Simulation summary

Q: What does EAM (force field) give for FeCo3Pd3 (Imm2) (remark: without LO-TO splitting)?
A: The highest zone-center phonon frequency is 258 cm⁻¹.

Task: estimate the PET-OMat-S (machine-learned potential) result for RuNiCuAl2 (I4mm) (remark: without LO-TO splitting).
Answer: highest zone-center phonon frequency 326 cm⁻¹

Q: What does DFT-PBEsol give for Hf5Ru4Ni (P4/mmm) (remark: without LO-TO splitting)?
A: The highest zone-center phonon frequency is 212 cm⁻¹.

Task: estimate the DFT-PBEsol result for cubic Mn8N (#225) (remark: doubtful; without LO-TO splitting).
Answer: highest zone-center phonon frequency 649 cm⁻¹

Q: What does rVV10 give for Sn5S8Se2 (C2/m) (remark: without LO-TO splitting)?
A: The highest zone-center phonon frequency is 304 cm⁻¹.

Q: What does DFT-r2SCAN give for cubic V2MoMn (#225) (remark: without LO-TO splitting)?
A: The highest zone-center phonon frequency is 294 cm⁻¹.

Q: What does SevenNet-0 (machine-learned potential) give for monoclinic SrSn5Te6 (#12) (remark: without LO-TO splitting)?
A: The highest zone-center phonon frequency is 123 cm⁻¹.

Q: What does DFT-PBEsol give for AcCuF6 (R-3m) (remark: without LO-TO splitting)?
A: The highest zone-center phonon frequency is 529 cm⁻¹.